| crystal | case | theory | remark | gain in potential energy (at 1.3 fs) [eV] | gain in potential energy (at 9.8 fs) [eV] | gain in potential energy (at 18.5 fs) [eV] | gain in potential energy (at 27.4 fs) [eV] | gain in potential energy (at 33.6 fs) [eV] | gain in potential energy (at 40.3 fs) [eV] |
|---|---|---|---|---|---|---|---|---|---|
| chlorine-terminated silicon (100) in the 2×1 reconstruction (one Cl at each end of every dimer) | one impact of a neutral 25 eV Kr atom, polar angle 0°, aim 0.1 Å from highest Si, trajectory clearing Cl at 1.9 Å above the top by 0.75 Å and Si at the top by 0.10 Å, T_slab = 0 K, depth origin at the host's highest atom, positive downward | r2SCAN molecular dynamics | one trajectory, not a mean | -0.02 | 0.06 | 0.86 | 4.81 | 7.79 | 6.46 |